First-principles data

compound	space group	system	theory	remark	result	experimental value
Sr2OS	R-3m	(11-20) surface, 7.9 Å film	DFT (LDA)	-	surface energy 0.9 J/m2	-
WTiN₂	No. 164	(101̄0) slab, slab thickness = 7.4 Å	DFT (PBEsol)	-	calculated band gap 0.0 eV	-
VPtSi	-	(110)-oriented slab, about 8 Å thick, orientation given in the ordered crystal's axes, with lead in place of the outermost silicon	RPBE	-	ionization energy 4.2 eV	-
ordered Nb₀.₅Ta₀.₅C	No. 123	-	DFT (PBEsol)	doubtful: it includes the strain energy of another functional's geometry	energy of formation -0.7 eV/atom	-
In₄NP₂As	No. 160	(112̄0) slab, slab thickness = 10.1 Å	DFT (PBEsol)	-	surface energy 0.4 J/m2	-
Ni₃InBi	No. 187	Ga-on-In substitution (GaIn), substituted fraction x = 1/6	DFT (PBE)	-	substitution energy 0.0 eV	-
MgCdZn₂S₄	No. 156	(112̄0) slab, slab thickness = 7.8 Å	DFT (r2SCAN)	-	ionization energy 6.4 eV	-
Pb₂CSe₂	No. 119	N-on-C substitution (NC), substituted fraction x = 1/5	PBE+D3(BJ)	-	lattice constant a 3.931 Å; lattice constant c 16.60 Å; mean distance from the doped site to its 4 nearest neighbours 2.365 Å; change in volume per atom -0.069 %	-
rock-salt sodium bromide	No. 225	(110) slab, slab thickness = 4.3 Å	hybrid DFT (HSE06)	-	calculated smallest direct gap 5.049 eV	bulk NaBr (NaCl structure, Fm-3m): band gap 7.5 eV (approximate value)
silicon carbide	No. 44	Ga-on-Si substitution (GaSi) (site 2 of 3), substituted fraction x = 1/15	DFT (PBE)	doubtful	mean distance from the doped site to its 3 nearest neighbours 2.092 Å	-
L11 PtCu	-	(101̄0) slab, slab thickness = 3.9 Å	DFT (PBE)	-	work function 5.3 eV	-
niobium diselenide	No. 194	2D form, 3 layers thick	PBE+D3(BJ)	-	density of states within about 0.2 eV of the Fermi level 0.625 states/eV per atom	-
GeSnO4	Pmn21	-	DFT (PBEsol)	-	density 6.548 g/cm³; mean distance to the nearest neighbour 1.941 Å; lattice constant a 3.066 Å; lattice constant b 9.230 Å; lattice constant c 4.577 Å; mean distance from Sn to its 6 nearest neighbours 2.049 Å	-
ordered Na₀.₅Li₀.₅C	No. 44	(100) slab, slab thickness = 8.1 Å	HSE06@PBE	-	electron affinity 0.8 eV	-
cubic cesium silver indium chloride	-	neutral vacant Cs site (VCs), 30-atom cell, chemical potentials of the pure elements	PET-OMat-S (machine-learned potential)	-	defect formation energy 4.8 eV	-
Li₃GaAl₂O₆	No. 12	Pb-on-Al substitution (PbAl), substituted fraction x = 1/6	DFT (PBE)	-	net spin moment of the cell 0.932 μB; largest spin moment on one atom 0.229 μB	-
PtPdGeSi	No. 11	-	PET-MAD-S 1.6 (machine-learned potential)	without LO-TO splitting	top optical phonon 350 cm-1	-
ordered Hf₀.₅Zr₀.₅N	No. 59	(001) slab, slab thickness = 16.5 Å	DFT (PBE)	-	work function 3.4 eV	-
W3Mo5	Pmmm	neutral W vacancy (next to 6 Mo and 2 W), 32-atom cell	DFT (r2SCAN)	-	density of states within about 0.4 eV of the Fermi level 0.546 states/eV per atom	-
MgHgSe2	R3m	(11-20) surface, 4.3 Å film	HSE06@PBE	-	calculated band gap 2.8 eV	-
Sr₂HfZrO₆	No. 123	-	DFT (PBEsol)	-	highest zone-centre vibration of the computed cell 834.4 cm⁻¹	-
strontium chloride	No. 58	(010) slab, slab thickness = 10.0 Å	DFT (PBEsol)	-	ionization energy 7.5 eV	-
Ti₂AlN	No. 194	W-on-Ti substitution (WTi), substituted fraction x = 1/16	RPBE	doubtful: it includes the strain energy of another functional's geometry	substitution energy 1.9 eV	-
In6Al	C2/m	-	PET-MAD-S 1.6 (machine-learned potential)	-	energy of formation 0.1 eV/atom	-